Computed values

formula, system, method, remark, result
amorphous phase of In-Ga-Zn-O with 3:2:1 cation stoichiometry, "In atom (bonded to 6 O; 2.67 Å from the defect) at interstitial H (charge -1; as a hydroxyl; nearest metals Ga at 2.5 Å, In at 2.7 Å, In at 2.9 Å, In at 2.9 Å and In at 3.0 Å)", r2SCAN, "such values missed their lab check, which had only other elements; a learned potential made the glass; it may ionize in a larger cell; metals trap two of the electrons, and in HSE06 such forms are almost never as stable as charge +1; includes a lasting rearrangement of the glass", ¹¹⁵In nuclear quadrupole coupling constant (C_Q) 45 MHz; ηQ 0.51
amorphous phase of In-Ga-Zn-O with 10:1:1 cation stoichiometry, "In atom (with a share of the trapped electrons; neighbours O at 2.14, 2.14, 2.17 and 2.20 Å; nearest metal Ga at 2.76 Å; 1.41 Å from the defect) at an O vacancy (charge 0; the missing O was bonded to 2 In, 1 Ga and 1 Zn; nearest metals In at 1.4 Å, Ga at 1.7 Å, In at 2.5 Å, Zn at 2.6 Å and In at 3.5 Å)", LAK on r2SCAN geometries, "such values missed their lab check, which had only other elements; a learned potential made the glass; the sign means little, as η is near 1", ¹¹⁵In nuclear quadrupole coupling constant (C_Q) -60 MHz; ηQ 0.94
amorphous phase of In-Ga-Zn-O with 4:2:3 cation stoichiometry, "In atom (bonded to 6 O; to 5 O without the defect; 2.79 Å from the defect) at interstitial H (charge -1; as a hydroxyl; nearest metals Zn at 2.4 Å, In at 2.7 Å, In at 2.8 Å, In at 2.8 Å and Ga at 3.4 Å)", HSE06 on r2SCAN geometries, "such values missed their lab check, which had only other elements; a learned potential made the glass; it may ionize in a larger cell; metals trap two of the electrons, and in HSE06 such forms are almost never as stable as charge +1; includes a lasting rearrangement of the glass", ¹¹⁵In nuclear quadrupole coupling constant (C_Q) -295 MHz
amorphous In2O3 (a-In2O3), "In atom (bonded to 6 O at 2.12 to 2.28 Å), sample 7, generated by quenching, no defect introduced", HSE06 on r2SCAN geometries, "such values missed their lab check, which had only other elements; a learned potential made the glass", ¹¹⁵In nuclear quadrupole coupling constant (C_Q) 209 MHz
a-InGaO (In:Ga = 1:2), "In atom (bonded to 4 O; to 5 O without the defect; 2.73 Å from the defect) at an O vacancy holding one H (charge +1; as H on metal; the missing O was bonded to 2 In and 1 Ga; nearest metals Ga at 1.9 Å, In at 2.7 Å, Ga at 3.0 Å, Ga at 3.2 Å and In at 3.2 Å)", HSE06 on r2SCAN geometries, "such values missed their lab check, which had only other elements; a learned potential made the glass; the sign means little, as η is near 1", ¹¹⁵In nuclear quadrupole coupling constant (C_Q) 300 MHz
a-InZnO (In:Zn = 2:1), "In atom (bonded to 5 O and 1 H; to 5 O without the defect; 2.03 Å from the defect) at interstitial H (charge -1; as H on metal; nearest metals In at 1.9 Å, In at 2.0 Å, Zn at 2.5 Å, Zn at 2.8 Å and In at 3.0 Å)", HSE06 on r2SCAN geometries, "such values missed their lab check, which had only other elements; a learned potential made the glass; usually not the lowest form at this charge", ¹¹⁵In nuclear quadrupole coupling constant (C_Q) 139 MHz
a-InZnO (In:Zn = 1:1), "In atom (bonded to 6 O and 1 H; to 6 O without the defect; 2.04 Å from the defect) at interstitial H (charge -1; as H on metal; nearest metals Zn at 1.6 Å, In at 2.0 Å, In at 2.7 Å, Zn at 2.7 Å and Zn at 2.8 Å)", LAK on r2SCAN geometries, "such values missed their lab check, which had only other elements; a learned potential made the glass; usually not the lowest form at this charge; includes a lasting rearrangement of the glass", ¹¹⁵In nuclear quadrupole coupling constant (C_Q) -114 MHz
a-InGaO (In:Ga = 1:1), "In atom (bonded to 5 O; 3.78 Å from the defect) at interstitial H (charge +1; as a hydroxyl; nearest metals Ga at 2.5 Å, In at 2.6 Å, In at 2.9 Å, Ga at 3.1 Å and Ga at 3.2 Å)", HSE06 on r2SCAN geometries, "such values missed their lab check, which had only other elements; a learned potential made the glass", ¹¹⁵In nuclear quadrupole coupling constant (C_Q) -148 MHz
amorphous phase of In-Ga-Zn-O with 2:1:2 cation stoichiometry, "In atom (bonded to 7 O at 2.13 to 2.58 Å), sample 5, generated by quenching, no defect introduced", HSE06 on r2SCAN geometries, "such values missed their lab check, which had only other elements; a learned potential made the glass", ¹¹⁵In nuclear quadrupole coupling constant (C_Q) -101 MHz
a-InGaO (In:Ga = 3:1), "In atom (bonded to 5 O; to 6 O without the defect; 2.58 Å from the defect) at interstitial H (charge +1; as a hydroxyl; nearest metals Ga at 2.2 Å, In at 2.6 Å, In at 2.6 Å, In at 2.7 Å and In at 2.7 Å)", r2SCAN, "such values missed their lab check, which had only other elements; a learned potential made the glass", ¹¹⁵In nuclear quadrupole coupling constant (C_Q) 281 MHz; ηQ 0.45
amorphous phase of In-Ga-Zn-O with 1:1:4 cation stoichiometry, "In atom (bonded to 5 O; to 6 O without the defect; 2.78 Å from the defect) at an O vacancy holding two H (charge 0; as two H on metals; the missing O was bonded to 2 In and 2 Zn; nearest metals In at 2.0 Å, Zn at 2.1 Å, Zn at 2.2 Å, In at 2.9 Å and Ga at 3.1 Å)", HSE06 on r2SCAN geometries, "such values missed their lab check, which had only other elements; a learned potential made the glass", ¹¹⁵In nuclear quadrupole coupling constant (C_Q) 294 MHz
amorphous phase of In-Ga-Zn-O with 2:3:1 cation stoichiometry, "In atom (bonded to 4 O; 3.57 Å from the defect) at interstitial H (charge +1; as a hydroxyl; nearest metals Ga at 2.4 Å, Ga at 2.5 Å, Ga at 3.2 Å, Ga at 3.2 Å and In at 3.5 Å)", LAK on r2SCAN geometries, "such values missed their lab check, which had only other elements; a learned potential made the glass; includes a lasting rearrangement of the glass; the sign means little, as η is near 1", ¹¹⁵In nuclear quadrupole coupling constant (C_Q) 199 MHz
amorphous phase of In-Ga-Zn-O with 3:1:1 cation stoichiometry, "In atom (bonded to 5 O at 2.06 to 2.26 Å), sample 5, generated by quenching, no defect introduced", HSE06 on r2SCAN geometries, "such values missed their lab check, which had only other elements; a learned potential made the glass; the sign means little, as η is near 1", ¹¹⁵In nuclear quadrupole coupling constant (C_Q) -172 MHz
a-InZnO (In:Zn = 5:1), "In atom (bonded to 5 O at 2.08 to 2.18 Å), sample 6, generated by quenching, no defect introduced", HSE06 on r2SCAN geometries, "such values missed their lab check, which had only other elements; a learned potential made the glass", ¹¹⁵In nuclear quadrupole coupling constant (C_Q) 225 MHz
amorphous phase of In-Ga-Zn-O with 2:1:1 cation stoichiometry, "In atom (bonded to 5 O; to 6 O without the defect; 2.57 Å from the defect) at an O vacancy (charge 0; the missing O was bonded to 3 In and 1 Zn; nearest metals Zn at 1.5 Å, In at 2.1 Å, In at 2.1 Å, In at 2.6 Å and In at 3.5 Å)", LAK on r2SCAN geometries, "such values missed their lab check, which had only other elements; a learned potential made the glass; it may ionize in a larger cell; the sign means little, as η is near 1", ¹¹⁵In nuclear quadrupole coupling constant (C_Q) 218 MHz
amorphous phase of In-Ga-Zn-O with 1:4:1 cation stoichiometry, "In atom (bonded to 5 O; to 4 O without the defect; 3.85 Å from the defect) at interstitial H (charge -1; as a hydroxyl; nearest metals Ga at 2.4 Å, Ga at 2.5 Å, In at 2.5 Å, Ga at 3.3 Å and Ga at 3.5 Å)", r2SCAN, "such values missed their lab check, which had only other elements; a learned potential made the glass; the structure isn't a minimum in HSE06; metals trap two of the electrons, and in HSE06 such forms are almost never as stable as charge +1; includes a lasting rearrangement of the glass", ¹¹⁵In nuclear quadrupole coupling constant (C_Q) -254 MHz; ηQ 0.25
amorphous phase of InGaZnO4 (3 K/ps quench), "In atom (with a share of the trapped electrons; neighbours O at 2.07, 2.12 and 2.13 Å; nearest metal In at 2.86 Å; 1.89 Å from the defect) at an O vacancy (charge 0; the missing O was bonded to 2 In and 2 Zn; nearest metals In at 1.9 Å, In at 1.9 Å, Zn at 2.2 Å, Zn at 2.3 Å and Ga at 3.4 Å)", r2SCAN, "such values missed their lab check, which had only other elements; a learned potential made the glass", ¹¹⁵In nuclear quadrupole coupling constant (C_Q) 232 MHz; ηQ 0.84
a-InGaO (In:Ga = 2:1), "In atom (bonded to 6 O; 3.72 Å from the defect) at an O vacancy (charge +2; the missing O was bonded to 3 In and 1 Ga; nearest metals In at 2.4 Å, Ga at 2.5 Å, In at 2.5 Å, In at 2.6 Å and Ga at 3.3 Å)", LAK on r2SCAN geometries, "such values missed their lab check, which had only other elements; a learned potential made the glass; includes a lasting rearrangement of the glass", ¹¹⁵In nuclear quadrupole coupling constant (C_Q) 262 MHz
amorphous phase of In-Ga-Zn-O with 4:1:1 cation stoichiometry, "In atom (with a share of the trapped electrons; neighbours O at 2.16, 2.16, 2.21, 2.23 and 2.26 Å; nearest metal Ga at 2.93 Å; 3.87 Å from the defect) at interstitial H (charge -1; as a hydroxyl; nearest metals In at 2.4 Å, Ga at 2.5 Å, In at 2.5 Å, In at 2.6 Å and Zn at 2.7 Å)", r2SCAN, "such values missed their lab check, which had only other elements; a learned potential made the glass; it may ionize in a larger cell; metals trap two of the electrons, and in HSE06 such forms are almost never as stable as charge +1; includes a lasting rearrangement of the glass", ¹¹⁵In nuclear quadrupole coupling constant (C_Q) 114 MHz; ηQ 0.27
amorphous phase of In-Ga-Zn-O with 2:1:3 cation stoichiometry, "In atom (bonded to 5 O at 2.05 to 2.52 Å), sample 5, generated by quenching, no defect introduced", HSE06 on r2SCAN geometries, "such values missed their lab check, which had only other elements; a learned potential made the glass; the sign means little, as η is near 1", ¹¹⁵In nuclear quadrupole coupling constant (C_Q) 222 MHz
a-InZnO (In:Zn = 1:2), "In atom (bonded to 6 O at 2.11 to 2.40 Å), sample 4, generated by quenching, no defect introduced", r2SCAN, "such values missed their lab check, which had only other elements; a learned potential made the glass", ¹¹⁵In nuclear quadrupole coupling constant (C_Q) -189 MHz; ηQ 0.80
amorphous phase of In-Ga-Zn-O with 5:1:6 cation stoichiometry, "In atom (bonded to 5 O; 3.45 Å from the defect) at an O vacancy (charge 0; the missing O was bonded to 3 In; nearest metals In at 1.5 Å, In at 2.2 Å, In at 2.6 Å, In at 3.5 Å and Zn at 3.5 Å)", r2SCAN, "such values missed their lab check, which had only other elements; a learned potential made the glass; includes a lasting rearrangement of the glass", ¹¹⁵In nuclear quadrupole coupling constant (C_Q) -118 MHz; ηQ 0.52
a-InGaO (In:Ga = 1:5), "In atom (bonded to 6 O at 2.05 to 2.55 Å), sample 3, generated by quenching, no defect introduced", HSE06 on r2SCAN geometries, "such values missed their lab check, which had only other elements; a learned potential made the glass", ¹¹⁵In nuclear quadrupole coupling constant (C_Q) 264 MHz
amorphous phase of In-Ga-Zn-O with 3:1:2 cation stoichiometry, "In atom (bonded to 6 O; 2.79 Å from the defect) at interstitial H (charge -1; as a hydroxyl; nearest metals Ga at 2.3 Å, In at 2.6 Å, In at 2.8 Å, In at 2.8 Å and Ga at 3.0 Å)", HSE06 on r2SCAN geometries, "such values missed their lab check, which had only other elements; a learned potential made the glass; it may ionize in a larger cell; metals trap two of the electrons, and in HSE06 such forms are almost never as stable as charge +1", ¹¹⁵In nuclear quadrupole coupling constant (C_Q) -103 MHz